[HSE] ZrIrCu (#63): E_f = -0.67 eV/atom
[GGA-PBEsol] ordered Ba₁.₅Ca₀.₅IrAgN (#69): longitudinal wave velocity of the polycrystalline aggregate = 3.885 km s⁻¹, transverse acoustic velocity vT in polycrystalline form = 2.113 km s⁻¹, Debye temperature derived from elastic moduli = 246.5 K
[r²SCAN] TaHf2AlB8 (P6/mmm): E_f = -0.69 eV/atom
[GGA-PBEsol] ScPdSn (#186): ρ0 × λ (∥ c) = 6.983 10⁻¹⁶ Ω m², ν_VRH = 0.339, longitudinal wave velocity of the polycrystalline aggregate = 4.297 km s⁻¹, transverse acoustic velocity vT in polycrystalline form = 2.120 km s⁻¹, Debye temperature derived from elastic moduli = 264.8 K
[GGA-PBEsol] ordered SnS₀.₂Se₀.₄Te₀.₄ (#160) (remark: without LO-TO splitting): ω_max(Γ) = 193 1/cm
[r²SCAN+D3(BJ)-ATM] B2AsN (P-4m2), +1.5% biaxial strain in the (001) plane: theoretical lowest direct bandgap = 0.199 eV
[r²SCAN] ordered W₀.₂₅Mo₀.₇₅ (#71): cell parameter a = 4.460 Å, unit-cell edge length b = 4.466 Å, c-axis length = 6.309 Å, crystal density = 12.46 g/cm³, mean nearest-neighbour (NN) spacing = 2.731 Å, mean Mo–neighbor distance (8 nearest neighbors) = 2.733 Å
[HSE] RbPBr₆ (#12), +3% biaxial strain in the (001) plane, other dimensions held: theoretical lowest direct bandgap = 1.739 eV, total energy per atom referenced to zero strain = 1.744 meV atom⁻¹, mean biaxial stress (tension positive) = 0.223 GPa